Calculated properties

CdHg2ZnS4 (space group Cm)
functional: Stillinger-Weber (force field)
volume: 23.6 Å³ per atom

Ge2MoSi2W (space group P4mm, #99), Mn substitutional on W (MnW), 1 in 4
functional: MACE-MPA-0 (machine-learned potential)
substitution energy: 0.24 eV

GeO4Si (space group P2_1/c, #14), (010) facet, 6.6 Å film
functional: DFT (PBEsol)
electron affinity: 5.67 eV

CdCl4Mg, neutral Cd-site vacancy (VCd) in a sheet, 24-atom cell
functional: revPBE+D3
ionization potential: 7.39 eV

α-quartz silicon(IV) oxide
functional: HSE06@PBE
calculated band gap: 7.70 eV
observed: band gap 9.0 eV (quartz, approximate)

hafnium zirconate (space group Pc, #7), (010) facet, 15.1 Å film
functional: DFT-LDA
electron affinity: 3.79 eV

As4NiPt (space group P2_1/c, #14), Ge substitutional on As (GeAs) (next to 1 As, 2 Ni and 1 Pt), 1 in 16
functional: PET-MAD-S 1.6 (machine-learned potential)
substitution energy: 0.41 eV

rock-salt HfN (space group Fm-3m)
functional: AM05
density of states within about 0.4 eV of the Fermi level: 0.300 states/eV per atom

Bi4SSe5 (space group Pm), sheet, 2 layers
functional: r2SCAN+D3(BJ)
remark: doubtful
electron affinity: 4.95 eV

TaNbO5 (space group P21/m), neutral Ta-on-Nb antisite, 28-atom cell, from the pure elements
functional: DFT (PBEsol)
remark: doubtful: it includes the strain energy of another functional's geometry
formation energy: -0.46 eV

scheelite-type BaWO4 (space group I41/a)
functional: DFT (PBEsol)
elastic constant C44: 27.00 GPa
Poisson's ratio (Hill average): 0.322
longitudinal speed of sound in a polycrystal: 3.862 km/s
transverse speed of sound in a polycrystal: 1.978 km/s
elastic Debye temperature: 259.4 K

Mg3Cd, (111) film, about 8 Å thick, with Hg for the outermost Cd
functional: PBE+D3
remark: doubtful
density of states within about 0.2 eV of the Fermi level: 0.565 states/eV per atom

TiMoN2 (space group P-6m2), (11-20) surface, 5.8 Å film
functional: DFT (PBE)
density of states within about 0.2 eV of the Fermi level: 0.866 states/eV per atom

TaNb2BiO10 (space group Amm2), Hf substituting for Nb (site 1 of 2), 1 in 4
functional: DFT (PBE)
calculated widest gap near the Fermi level: 1.135 eV
calculated gap between filled and empty levels: 0.108 eV

chalcopyrite-type zinc germanium diphosphide, (110) facet, 5.8 Å film
functional: DFT-LDA
ionization potential: 5.53 eV

rutile germanium(IV) oxide (space group P4_2/mnm, #136), (100) facet, 13.3 Å film
functional: DFT-LDA
remark: doubtful: it includes the strain energy of another functional's geometry
surface energy: 1.33 J/m²